First-principles data

1. Mg3Pd2Ga2 in #166: r2SCAN shortest Pd–Ga bond length 2.55 Å, shortest Mg–Pd bond length 2.77 Å, first-neighbor distance r(Mg–Mg) 2.83 Å
2. KNa2AcBr6 in R3: r2SCAN+rVV10 electron band mass 0.38 m_e
3. Sr3Pd2Sb4 in #12: r2SCAN+rVV10 CIELAB lightness L* 71, CIELAB a* 2, b* value 1, C*ab 2
4. AuTeBr7 in #2: r2SCAN+rVV10 shortest Au–Br bond length 2.43 Å, shortest Te–Br bond length 2.51 Å
5. BaZnInSn2 in #119: r2SCAN CIELAB lightness L* 83, CIELAB a* 0.00, b* value 1, C*ab 1
6. Fe3Pd12Ga in #123: r2SCAN slope of ln(magnetic moment) vs. ln(volume) 0.16, hydrostatic bulk modulus 184 GPa
7. ScPtGe in P63mc: r2SCAN ρλ product along the least favorable axis 13.8 ×10⁻¹⁶ Ω m²
8. K2Cr2AsSe6 in #12: r2SCAN+rVV10 Vzz(K) -2.22 ×10²¹ V/m², ηQ(K) 0.14, magnitude of e²qQ/h at the K site 3.24 MHz, highest K NQR frequency 1.62 MHz, Vzz(Cr) 0.83 ×10²¹ V/m², ηQ(Cr) 0.04
9. Co3(C4O4)2(OH)2 in #12: r2SCAN electron density-of-states effective mass 4.9 m_e, conduction band effective density of states Nc at 300 K 2.7e+20 per cm³, spacing of the two lowest conduction bands in the spin channel of the CBM 0.11 eV, energy distance to the bottom of the conduction band of opposite spin 1.13 eV, hole effective mass 3.0 m_e, effective hole mass for density of states calculations 3.1 m_e
10. C3H5N2O4PZn in #14: r2SCAN+rVV10 hole effective mass along [100] 1.6 m_e, hole mass along the b-axis 3.1 m_e
11. Mn3Pd4Zn in #139: r2SCAN ρλ product along the least favorable axis 67.6 ×10⁻¹⁶ Ω m²
12. Ni5Pt7 in #12: r2SCAN E_f -0.08 eV atom⁻¹